We ran MACE-MPA-0 (machine-learned potential) on Ca₄In₂Ga₂PN₃ (#107) and found that its energy of formation is -0.6 eV per atom.
When Cs2Rb2K4PdPt3Te8 (P1) is calculated with rev-vdW-DF2 (remark: doubtful), the hole mass (harmonic mean over directions) is 1.183 m_e.
When a neutral Zr_{Hf} center in HfZrAs₂S₂ (#5) (30 atoms per supercell) is calculated with DFT (r2SCAN), the density of states within about 0.4 eV of the Fermi level is 0.165 states/eV per atom.
When an Ir_{Co} center in Ta₂Co (#140) (substituted fraction x = 1/8) is calculated with DFT (r2SCAN), the substitution energy is -0.9 eV.
When a neutral V_{O} center (site 1 of 3) in AgInSe₂O₈ (#12) (36 atoms per supercell) is calculated with hybrid DFT (HSE06), the computed widest gap near the Fermi level is 3.154 eV and the computed gap between filled and empty levels is 3.154 eV.
We ran hybrid DFT (HSE06) on a neutral Sr vacancy (site 2 of 2) in Sr2Ag2PBi (P3m1) (24-atom cell, from the pure elements) (remark: doubtful: it includes the strain energy of another functional's geometry) and found that its defect formation energy is 3.1 eV.
We ran AM05 on PdNiAu₂Sn₄ (#10) and found that its density of states within about 0.4 eV of the Fermi level is 0.422 states/eV per atom.
We ran DFT (r2SCAN) on TaNbW₂Co₆Ni₆ (#44) and found that its energy of formation is -0.1 eV per atom.